Simulation summary

1. bismuth-doped 3C-SiC (F-43m) with [Bi_Si] = 7.6×10²⁰ cm⁻³ (1.56% of that sublattice), neutral dopants in a periodic supercell, undoped r2SCAN lattice parameters, without SOC: TASK on r²SCAN geometries (remark: not checked against measurements) Fermi level above the conduction band edge 0.441 eV
2. GaN (space group P63mc) doped with 1.2×10²¹ cm⁻³ Si (2.78% of the Ga sublattice), neutral dopants in a periodic supercell, undoped r2SCAN lattice parameters, without SOC: HSE06 on r²SCAN geometries (remark: not checked against measurements) Fermi level above the conduction band edge (undoped host with as many electrons in jellium) 1.370 eV
3. ZnO (space group P63mc) doped with 1.2×10²¹ cm⁻³ Zr (2.78% of the Zn sublattice), neutral dopants in a periodic supercell, undoped r2SCAN lattice parameters, without SOC: TASK on r²SCAN geometries (remark: not checked against measurements) Fermi level above the conduction band edge (undoped host with as many electrons in jellium) 1.641 eV
4. As-site-doped GaAs (F-43m) with 8.1×10²⁰ S atoms per cm³ (3.7% of that sublattice), neutral dopants in a periodic supercell, undoped r2SCAN lattice parameters, without SOC: LAK on r²SCAN geometries (remark: not checked against measurements) Fermi level above the conduction band edge (undoped host with as many electrons in rigid bands) 0.620 eV, density of states at the Fermi level (undoped host with as many electrons in rigid bands) 5.5e+21 per eV per cm³
5. Fd-3m Si_(1−x)Sb_x with x = 0.781% (3.9×10²⁰ substitutional Sb atoms per cm³), neutral dopants in a periodic supercell, undoped r2SCAN lattice parameters, without SOC: LAK on r²SCAN geometries (remark: not checked against measurements) Fermi level above the conduction band edge (undoped host with as many electrons in rigid bands) 0.158 eV, density of states at the Fermi level (undoped host with as many electrons in rigid bands) 4.2e+21 per eV per cm³
6. β-Ga2O3:H (C2/m) with [H] = 1.6×10²¹ cm⁻³ (2.78% of the O sites), charge-neutral periodic doping, site bonded to 3 gallium atoms (1 tetrahedral), cell fixed to the undoped r2SCAN lattice, dopant site symmetry m, no spin-orbit interaction: DFT (r2SCAN) (remark: not checked against measurements; another form is close in energy, and other methods may prefer it; the Fermi level is uncertain) Fermi level above the conduction band edge 1.054 eV
7. InGaZnO4 (R3m) with Zr on 25% of the Ga sites (3.1×10²¹ cm⁻³), crystal with Ga and Zn in separate layers, periodic array of neutral dopants, at the undoped r2SCAN lattice, no spin-orbit coupling: DFT (r2SCAN) (remark: not checked against measurements; the Fermi level is uncertain) Fermi level above the conduction band edge 1.892 eV
8. 4H-SiC (space group P6₃mc) with 0.781% of the Si atoms replaced by P (3.8×10²⁰ cm⁻³), ordered neutral k-site dopants, 4 C neighbors, undoped-host lattice (r2SCAN), site sym. 3m, w/o SOC: DFT (r2SCAN) (remark: not checked against measurements; another form is close in energy, and other methods may prefer it) Fermi level above the conduction band edge (undoped host with as many electrons in jellium) 0.212 eV
9. In2O3 (cubic, Ia-3) with 6.25% Si occupancy of the In sublattice (1.9×10²¹ cm⁻³), neutral dopant in a periodic supercell, site coordinated by 6 O, undoped r2SCAN lattice parameters, site symmetry -3, without SOC: TASK on r²SCAN geometries (remark: not checked against measurements; another form is close in energy, and other methods may prefer it) Fermi level above the conduction band edge 1.579 eV
10. β-Ga2O3 (C2/m) with Sn on 8.33% of the Ga sites (3.2×10²¹ cm⁻³), periodic array of neutral dopants, site beside 6 O, at the undoped r2SCAN lattice, site symmetry m, no spin-orbit coupling: TASK on r²SCAN geometries (remark: not checked against measurements) Fermi level above the conduction band edge (undoped host with as many electrons in jellium) 1.837 eV
11. In2O3 (Ia-3) with Ge on 6.25% of the In sites (1.9×10²¹ cm⁻³), periodic array of neutral dopants, site beside 6 O, at the undoped r2SCAN lattice, site symmetry -3, no spin-orbit coupling: TASK on r²SCAN geometries (remark: not checked against measurements; another form is close in energy, and other methods may prefer it) Fermi level above the conduction band edge 1.618 eV
12. Fd-3m Si_(1−x)Sb_x with x = 1.85% (9.2×10²⁰ substitutional Sb atoms per cm³), neutral dopants in a periodic supercell, undoped r2SCAN lattice parameters, without SOC: TASK on r²SCAN geometries (remark: not checked against measurements) Fermi level above the conduction band edge (undoped host with as many electrons in jellium) 0.270 eV
13. Ge (Fd-3m) with Bi on 1.85% of the Ge sites (8.1×10²⁰ cm⁻³), periodic array of neutral dopants, at the undoped r2SCAN lattice, no spin-orbit coupling, conduction band edge taken at L: HSE06 on r²SCAN geometries (remark: not checked against measurements) Fermi level above the conduction band edge (undoped host with as many electrons in rigid bands) 0.428 eV, density of states at the Fermi level (undoped host with as many electrons in rigid bands) 5e+21 per eV per cm³
14. β-Ga2O3:Ta (C2/m) with [Ta] = 3.2×10²¹ cm⁻³ (8.33% of the Ga sites), charge-neutral periodic doping, site bonded to 6 oxygen atoms, cell fixed to the undoped r2SCAN lattice, no spin-orbit interaction: TASK on r²SCAN geometries (remark: not checked against measurements; dopant states pin the Fermi level, so the carrier count is an estimate) Fermi level above the conduction band edge (undoped host with as many electrons in rigid bands) 1.135 eV, density of states at the Fermi level (undoped host with as many electrons in rigid bands) 2.1e+21 per eV per cm³
15. InP (F-43m) with Si on 3.12% of the In sites (6.1×10²⁰ cm⁻³), periodic array of neutral dopants, at the undoped r2SCAN+rVV10 lattice, no spin-orbit coupling: HSE06 on r²SCAN geometries (remark: not checked against measurements; the sampled k-points may miss some valleys) Fermi level above the conduction band edge (undoped host with as many electrons in jellium) 0.990 eV
16. ZnO:Si (P6₃mc) with [Si] = 5.9×10²⁰ cm⁻³ (1.39% of Zn sites), neutral dopants in a periodic supercell, undoped r2SCAN lattice parameters, without SOC: LAK on r²SCAN geometries (remark: not checked against measurements) Fermi level above the conduction band edge 1.182 eV